When one F atom replacing one O atom in a-InGaZnO4 (O site, bond lengths before defect formation: 1.81 Å to Ga, 2.00 Å to Zn, 2.10 Å to In, εF at CBM, vs. ½F2 and ½O2) is calculated with HSE (remark: a learned potential made the glass; not checked against measurements; one site in one model; includes a lasting rearrangement of the glass), the ΔEf (charge -1) is 0.79 eV.
When the polar o-phase of Hf0.5Zr0.5O2 (Pca2_1) with Sn substituting 6.25% of the cations and 3.12% of the O sites left vacant without charge compensation (stress-free, one SQS (Hf15Zr15Sn2O62), homogeneous switching, polar layers become spacers and spacers become polar) is calculated with HSE06 on r2SCAN+rVV10 geometries (remark: not checked against measurements), the ferroelectric switching barrier is 62.0 meV per formula unit.
When interstitial H near the interface of amorphous Al2O3 on amorphous InGa3Zn2O8 (0.9 Å into the amorphous InGa3Zn2O8 from interface 1, bonded to 1 O at charge +1, bonded to 1 Ga + 1 Zn at charge -1, Fermi level at the VBM of amorphous InGa3Zn2O8, against H2 molecules) is calculated with HISS (remark: one site in one model; not checked against measurements), the ΔEf, charge state +1 is -4.10 eV.
We ran r2SCAN+rVV10 on atomic H adsorbed on Co(0001), with a full layer of H in fcc hollows (coverage 1.19 per nm²) (remark: not checked against measurements) and found that its E_slab+ads − E_slab − E_ads,free is -1.96 eV and its E(adsorbate/surface) − E(surface) − ½E(H2) is 0.38 eV.